Calculated properties

## ordered Cs0.75Rb1.25O (R3m)
SevenNet-0 (machine-learned potential) results
remark: doubtful: it relaxed to a cell whose proportions differ from the given one's by over 8%
E − E(Cm order, 58% unlike pairs): -0.683 meV/atom

## ordered HfSe0.75S1.25 (P3m1)
r2SCAN+rVV10+SOC results
remark: doubtful: it includes the strain energy of another functional's geometry
E − E(Cm order, 58% unlike pairs): -0.921 meV/atom